Computed values

Q: What does HSE06-D3(BJ)//r2SCAN+rVV10 give for the ligand transfer F* + HCl → Cl* + HF, which hands Cl to the added Zr atom (originally bonded to 6 F) on β-ZrF₄(100) with one ZrF₄ adunit (1.54 nm² supercell) (remark: not checked against measurements)?
A: The E_ads before reaction (negative = bound) is -0.54 eV, the net reaction energy including product desorption, relative to the separated reactants is 0.30 eV, the reaction energy with products still adsorbed, relative to the separated reactants is -0.69 eV and the desorption energy of the volatile product is 1.00 eV.

Task: estimate the PBEsol on HSE06 geometries result for a vacant Al site adjacent to substitutional C on the Al site (Va_Al–C_Al) in alpha-Al₂O₃ (charge +3, spin 5/2, about C1 symmetry, nucleus: Al with 6 O at 1.83 to 2.00 Å, 1.98 Å from the atom with the most spin) (remark: the isotropic part lacks core polarization).
Answer: ²⁷Al Fermi contact coupling A_iso -7.03 MHz and ²⁷Al dipolar hyperfine coupling b (A_∥ = a_iso + 2b) 0.08 MHz

Task: estimate the r2SCAN+rVV10 result for the etch step (*O)3Si(OH) + HF(g) + NH3(g) → (*O)3SiF + H2O(g) + NH3(g) (HF replacing OH, with NH3 as the proton's relay) on a-SiO₂ surface, OH coverage 4.1 nm⁻² (at one SiO₄ unit with initial-state Si–O distances of 1.59, 1.61, 1.64 and 1.65 Å, lateral cell area 1.45 nm²) (remark: not checked against measurements; one patch of a glass that a learned potential made; one site of one small amorphous model; the surface is metastable, as it has a lower form).
Answer: E_ads of both molecules together before reaction (negative if bound) -1.83 eV, net reaction energy including product desorption, relative to the separated reactants -0.34 eV, reaction energy with products still adsorbed, relative to the separated reactants -1.64 eV and energy required to desorb both product molecules into the gas phase 1.30 eV

Task: estimate the rev-vdW-DF2 result for an interstitial N atom in the subsurface layers of the Al/Ni-terminated NiAl(110) slab (N areal density 1.4 nm⁻², energetically preferred site between 2.15 and 4.3 Å deep).
Answer: maximum host-atom displacement Δr_max 0.43 angstrom and energy penalty for host lattice deformation 0.90 eV

Q: What does r2SCAN+rVV10 give for the band of the C-H stretch of CH3 bonded to N (the higher in wavenumber of 2 such; 2 modes per cell) at the reacting site after the step N-H* + SiMe3(NMe2) → N-SiMe2(NMe2)* + CH4 on β-Si3N4(0001) with 6.0 NH2 and 6.0 NH per nm² (1.5 nm² cell) (remark: the product may have lower forms)?
A: The average interatomic distance in the bonds that stretch is 1.099 angstrom and the Cartesian interatomic force constant along the bond is 28.0 eV/Å².

Q: What does scalar-relativistic r2SCAN give for an isolated neutral P–Sr atom pair (lowest electronic state identified)?
A: The energy of the highest occupied orbital at an internuclear distance of 0.2 Å is -4.54 eV, the energy of the highest occupied orbital at an internuclear distance of 0.25 Å is -6.06 eV, the energy of the highest occupied orbital at an internuclear distance of 0.3 Å is -5.69 eV, the energy of the highest occupied orbital at an internuclear distance of 0.35 Å is -4.54 eV, the energy of the highest occupied orbital at an internuclear distance of 0.4 Å is -3.73 eV and the energy of the highest occupied orbital at an internuclear distance of 0.45 Å is -3.03 eV.

Task: estimate the r2SCAN-D4//ωB97X-D3(BJ) result for the gas-phase dissociative electron attachment e⁻ + Zr(OEt) → Zr + OEt⁻ (remark: not checked against measurements; an atom's spin-orbit lowering may be too small).
Answer: 0 K thermochemical threshold energy 3.18 eV

Q: What does rev-vdW-DF2 give for an ordered monolayer of the thiol C2H6S (R-SH → RS* + ½ H2, R = ethyl) on bare Au(111) surface (1-molecule cell, 4.58 molecules/nm²) (remark: this kind of calculation missed its lab check; without the metal adatoms that real thiolates bind; without the herringbone reconstruction)?
A: The film thickness from the topmost atom of the uncoated substrate to the topmost atom of the monolayer, ignoring hydrogen is 4.0 angstrom.

Task: estimate the harmonic transition-state theory on optB88-vdW//rev-vdW-DF2 result for the reaction CCHCHCHC* → CHCHC* + CHC* on Ru(10-11) (remark: the same calculation in rev-vdW-DF2 missed its lab check on barriers).
Answer: lg(k_fwd/s⁻¹) at 200 °C 1.5, lg(k_fwd/s⁻¹) at 300 °C 3.5, lg(k_fwd/s⁻¹) at 400 °C 5.0 and log10 of the site-normalized backward rate constant in s⁻¹ at unit coverages, 300 °C 3.9

Q: What does PBEsol (partly with r2SCAN force constants) + T-matrix and Boltzmann transport give for substitutional B on the Ga site (B_Ga) in GaInO₄Zn (space group R3m) (ordered structure, charge state +2, off-center B, free-carrier scattering neglected, defect concentration 1 × 10²⁰ cm⁻³, directionally averaged) (remark: the same calculation in r2SCAN missed its lab check on dopants that give free carriers; the defect's scattering is probably a little low; the real, disordered material conducts heat much less well; probably a little high, from the phonon mesh)?
A: The reduction in lattice thermal conductivity at 300 K is 32 % and the defect-induced thermal resistivity at 300 K is 20 m K/kW.

Q: What does optB88-vdW//rev-vdW-DF2 give for the loss of one H atom from adsorbed CH₃C(C)OH to the Ir(111) surface, leaving CH₃C(C)O* and H* (remark: not checked against measurements)?
A: The ΔE_rxn (species adsorbed separately) is 0.16 eV.

Task: estimate the one-shot HSE06 on r2SCAN+rVV10 orbitals and geometries result for a free-standing fluorite-type CeO₂ (Fm-3m) nanosheet with (100) faces and 6 cation layers (29 Å² surface cell, 1 NH₃ added to each of the top and bottom faces) (remark: not checked against measurements; sensitive to the arrangement of H; one-shot gaps come out too wide in this compound; the k-mesh can miss a band edge).
Answer: electron affinity χ (two-surface average) 2.44 eV and computed bandgap (counting any surface states) 3.79 eV